1. β-silicon carbide, B-on-C substitution paired with a B-on-C substitution, 3C polytype, charge -1, spin 1/2, about C2v symmetry, nucleus: Si with 3 C at 1.89 to 1.90 Å and 1 B at 1.92 Å, 1.92 Å from the atom with the most spin, mean of 4 alike: DD-PBE0 on HSE06 geometries net spin on the atom (in its Voronoi cell) 0.002 electrons
2. baddeleyite-type hafnium dioxide, La-on-Hf substitution paired with a Zr-on-Hf substitution, charge 0, spin 1/2, about C1 symmetry, nucleus: Hf with 7 O at 2.03 to 2.22 Å, 3.12 Å from the atom with the most spin: r2SCAN on HSE06 geometries net spin on the atom (in its Voronoi cell) -0.004 electrons